Simulation summary

Formula, Case, Method, Average QTAIM atomic charge of Sn [e], Average QTAIM atomic charge of Zr [e], Average QTAIM atomic charge of O [e]
Pca2_1 ZrO₂:Sn with 3.12% Sn on the cation sublattice and 3.12% uncompensated O vacancies on the O sublattice, "fully relaxed, single Zr₃₁SnO₆₂ SQS", r2SCAN+rVV10, 0.60, 2.67, -1.35